{"compound": "polar o-HfO₂ (011) (bulk Pmn2_1, free-standing slab, 5 cation layers)", "system": "indexing cell 3.4 × 5.1 × 3.8 Å, biaxial strain: +1.5%, adsorbates: none", "method": "r2SCAN+rVV10", "remark": "not checked against measurements; it may have no barrier to the lower form; only metastable", "vacuum level of the positively polarized surface relative to the negatively polarized surface [eV]": 0.00}